1. monoclinic LaAs$_{2}$ (P2$_{1}$/c): HSE06+SOC intrinsic conductivity normalised by the relaxation time τ at 300 K 0.0016 ×10¹⁸ per Ω m s, intrinsic conductivity normalised by the relaxation time τ at 600 K 0.16 ×10¹⁸ per Ω m s, intrinsic conductivity normalised by the relaxation time τ at 900 K 0.96 ×10¹⁸ per Ω m s